AuKN4O12 in #14 by DFT-r2SCAN -> average on-site harmonic force constant for potassium 32 N/m, average on-site harmonic force constant for gold 485 N/m, average on-site harmonic force constant for nitrogen 919 N/m, average on-site harmonic force constant for oxygen 393 N/m
AsCdGePSn in #1 by DFT-r2SCAN -> calculated band gap 0.00 eV
PtAuF6 in P-1 by DFT-r2SCAN -> Pt–F nearest-neighbor distance 1.91 Å, Au–F nearest-neighbor distance 2.10 Å
CrFeMgO4 in #91, for T = 300 K by r2SCAN+U -> cubic-to-harmonic force ratio in percent at classical thermal displacements 15, four-phonon percentage of the total scattering rate of heat-carrying phonons 3, percentage contribution of tunneling to thermal conductivity 2
AsCsMn in #129, for T = 300 K by r2SCAN+rVV10 -> 50% quantile of the κL-weighted phonon frequency distribution for a 100 nm grain size 53 cm^-1, 90% quantile of the κL-weighted phonon frequency distribution for a 100 nm grain size 125 cm^-1
ordered ZnSiSb0.5As1.5 in #5, hole carriers by HSE06 + SOC -> thermopower S with 1e+18 carriers/cm³ at 300 K 389 μV/K, thermopower S with 1e+19 carriers/cm³ at 300 K 218 μV/K, thermopower S with 1e+20 carriers/cm³ at 300 K 98 μV/K, thermopower S with 1e+21 carriers/cm³ at 300 K 39 μV/K
NiO2 in P63mc by r2SCAN+U+rVV10 and r2SCAN+U -> C11 396 GPa, C12 97.2 GPa, C13 24.0 GPa, C33 48.8 GPa, C44 13.1 GPa
Sr3NiPtO6 in R-3c by r2SCAN+U -> average phonon frequency of the Sr atoms 148 cm^-1, average phonon frequency of the Ni atoms 165 cm^-1, average phonon frequency of the Pt atoms 202 cm^-1, average phonon frequency of the O atoms 396 cm^-1
Cr4InMnSe8 in #216 by DFT-r2SCAN -> vibrational free energy at 50 K 30 meV/atom, vibrational free energy at 100 K 26 meV/atom, vibrational free energy at 200 K 7 meV/atom, vibrational free energy at 298 K -23 meV/atom, vibrational free energy at 600 K -159 meV/atom, vibrational free energy at 1000 K -398 meV/atom
CNb2STe in #156 by DFT-r2SCAN -> superconducting transition temperature for μ* = 0.10 2.1 K, superconducting transition temperature for μ* = 0.16 0.56 K
AgTaO3 in R3c by DFT-r2SCAN -> piezoelectric stress coefficient e33 maximized over crystal orientation 10.8 C/m², largest longitudinal piezoelectric charge coefficient 44.3 pC/N, maximum shear piezoelectric charge constant 78.2 pC/N, longitudinal piezoelectric g constant maximised over direction 12.0 mV m/N, max. thickness-mode k² 10.0 %, square of the largest thickness-shear coupling factor k 15.4 %
Cu2Se3SnTeZn in #8 by r2SCAN+rVV10 -> N(EF) with SOC 0.011 per eV per atom
Cs2KRhF6 in Fm-3m by DFT-r2SCAN -> highest longitudinal-optic (LO) polar mode frequency 549 cm^-1
AlNOZn in #29, for T = 600 K by DFT-r2SCAN -> lattice thermal conductivity κL 8.9 W/mK, lattice contribution to thermal conductivity in the isotopically pure limit 9.2 W/mK, κL at 100 nm grain size 6.3 W/mK, phonon thermal diffusivity Dph 2.9 mm²/s, volumetric heat capacity at constant volume 3.10 MJ/(m³ K), heat-capacity-weighted phonon–phonon linewidth in per cent of frequency 1.7
δ-CW, for T = 600 K by DFT-r2SCAN -> cubic-to-harmonic force ratio in percent at classical thermal displacements 12, four-phonon percentage of the total scattering rate of heat-carrying phonons 15, percentage contribution of tunneling to thermal conductivity 0.00
Ba2FeNbO6 in #194 by r2SCAN+U -> rms displacement of O along c at 298 K 0.085 Å, √⟨u_⊥c²⟩ of O at 298 K 0.087 Å
Bi2Ca in #63 by r2SCAN+rVV10 (remark: without LO-TO splitting) -> highest-frequency Γ mode without LO–TO splitting 173 cm^-1
Ga4Sb2SeSn in #121, for T = 600 K by r2SCAN+rVV10 -> lattice thermal conductivity along the a axis within a single 100 nm grain 3.0 W/mK, lattice thermal conductivity κL of an individual 100 nm crystallite along the b axis 3.0 W/mK, c-axis κph within one 100 nm crystallite 2.4 W/mK
As2O8Zn3 in #14 by DFT-r2SCAN -> vibrational free energy at 50 K 70 meV/atom, vibrational free energy at 100 K 67 meV/atom, vibrational free energy at 200 K 57 meV/atom, vibrational free energy at 298 K 38 meV/atom, vibrational free energy at 600 K -53 meV/atom, vibrational free energy at 1000 K -228 meV/atom
CoGe2Sm in #63 by DFT-r2SCAN -> average on-site harmonic force constant for samarium 102 N/m, average on-site harmonic force constant for cobalt 169 N/m, average on-site harmonic force constant for germanium 135 N/m
Cs2BiWO4(PO4) in Ibca by DFT-r2SCAN -> phonon cut-off frequency ν_max 1108 cm^-1, average phonon frequency 353 cm^-1, equivalent Debye temperature for the first phonon frequency moment 678 K, largest gap in the phonon spectrum 147 cm^-1, zero-point energy (ZPE) 65.7 meV/atom, specific isochoric heat capacity cv at T = 298 K 0.301 J/(g K)
CrCuS3Sr in #63 by DFT-r2SCAN -> rms vibrational amplitude of Cr in the a direction at 298 K 0.076 Å, rms displacement u_rms of Cr along [010] at T = 298 K 0.083 Å, rms displacement of Cr along c at 298 K 0.080 Å, rms vibrational amplitude of S in the a direction at 298 K 0.085 Å, rms displacement u_rms of S along [010] at T = 298 K 0.085 Å, rms displacement of S along c at 298 K 0.085 Å
O6RbSe2Y in #62, for T = 300 K by DFT-r2SCAN -> 50% quantile of the κL-weighted phonon frequency distribution for a 100 nm grain size 41 cm^-1, 90% quantile of the κL-weighted phonon frequency distribution for a 100 nm grain size 187 cm^-1
O8W2Zr in #31 by DFT-r2SCAN -> Froehlich coupling parameter of the electron polaron 2.94, polaron binding energy for electrons 200 meV, electron polaron effective mass 1.6 m0, Fröhlich polaron coupling constant for holes 6.12, mean polar LO phonon energy 66 meV
SrMg2(AsO4)2 in P-1 by DFT-r2SCAN -> band center of the strongest IR absorption 781 cm^-1, infrared intensity IIR of the strongest IR-active phonon 694 km/mol, total IR intensity 6506 km/mol, highest longitudinal-optic (LO) polar mode frequency 925 cm^-1
ordered Ba0.5Sr0.5AgSeF in #99, electrons as charge carriers by r2SCAN + SOC -> largest ratio of power factor to scattering time at 300 K 2.3 ×10¹⁰ W/(m K² s), largest ratio of power factor to scattering time at 600 K 6.1 ×10¹⁰ W/(m K² s), largest ratio of power factor to scattering time at 900 K 10 ×10¹⁰ W/(m K² s)
pyrargyrite Ag3SbS3 in R3c by HSE06 + SOC -> σaa/τ at zero doping and T = 900 K 0.00091 ×10¹⁸ per Ω m s, relaxation-time-normalized electrical conductivity of the undoped crystal parallel to the c axis at 900 K 0.00072 ×10¹⁸ per Ω m s
F5SbSn in #9 by DFT-r2SCAN -> phonon cut-off frequency ν_max 615 cm^-1, highest zone-centre LO frequency 615 cm^-1, average phonon frequency 212 cm^-1, equivalent Debye temperature for the first phonon frequency moment 406 K, largest gap in the phonon spectrum 70 cm^-1, zero-point energy (ZPE) 39.4 meV/atom
MgO6Pt3 in #65 by r2SCAN + SOC (remark: The undoped crystal's own electrons and holes change the coefficient by 10 μV/K or more up to 10¹⁹ per cm³ at 600 K and up to 10²⁰ at 900 K, and the second set's often at heavier doping and lower temperature too. Those values hang on the gap, and on giving electrons and holes the same relaxation time. r2SCAN usually makes a gap too narrow. HSE06 gives these bands a gap of 1.21 eV) -> undoped a-axis Seebeck coefficient at 300 K -953 μV/K, undoped a-axis Seebeck coefficient at 600 K -577 μV/K, undoped a-axis Seebeck coefficient at 900 K -455 μV/K, intrinsic b-axis thermopower at 300 K -922 μV/K, intrinsic b-axis thermopower at 600 K -576 μV/K, intrinsic b-axis thermopower at 900 K -455 μV/K
F6TiTl2 in #164 by DFT-r2SCAN -> static relative permittivity 24.0
Sc8C3N in R-3m by DFT-r2SCAN -> intraband plasma frequency Ωp 2.3 eV, rms Fermi velocity √⟨v_F²⟩ 0.30 ×10⁶ m/s, logarithmic average phonon frequency ω_log 33 meV, root-mean-square phonon energy ħω_2 weighted by electron–phonon coupling 40 meV, λ⟨(ħω)²⟩ 220 meV², phonon energy at 50% of the integrated e-ph coupling strength λ 30 meV
BLa3O9Te in #173, for T = 300 K by DFT-r2SCAN -> lattice thermal conductivity along the a axis within a single 100 nm grain 1.7 W/mK, lattice thermal conductivity κL of an individual 100 nm crystallite along the b axis 1.7 W/mK, c-axis κph within one 100 nm crystallite 2.4 W/mK